DFT-PBEsol run on Y₂ScAlO₆ (P6̄m2, hexagonal), biaxially strained by -0.5% in the (0001) plane finished: cell length a = 3.492 Å, lattice parameter c = 11.78 Å, ρ_calc = 4.617 g/cm^3, nearest-neighbor distance averaged over all atoms = 2.005 Å, minimum first-shell coordination distance d_min of Sc = 2.016 Å, first-shell Sc bond distance (max.) = 2.060 Å
DFT-PBEsol run on rock-salt VC (Fm3̄m, cubic) finished: cell length a = 4.129 Å, ρ_calc = 5.940 g/cm^3, nearest-neighbor distance averaged over all atoms = 2.065 Å, minimum first-shell coordination distance d_min of C = 2.065 Å, first-shell C bond distance (max.) = 2.065 Å [measured: a = 4.178 Å (NaCl type), density = 5700 kg/m³]
DFT-PBEsol run on RbC8 (P6/mmm) finished: cell length a = 4.959 Å, lattice parameter c = 5.566 Å, ρ_calc = 2.544 g/cm^3, nearest-neighbor distance averaged over all atoms = 1.620 Å, minimum first-shell coordination distance d_min of Rb = 3.130 Å, first-shell Rb bond distance (max.) = 3.130 Å
DFT-PBE run on FeCoNi (I4mm, tetragonal), 8 GPa finished: cell length a = 2.459 Å, lattice parameter c = 10.68 Å, ρ_calc = 8.925 g/cm^3, nearest-neighbor distance averaged over all atoms = 2.457 Å, minimum first-shell coordination distance d_min of Fe = 2.459 Å, first-shell Fe bond distance (max.) = 2.507 Å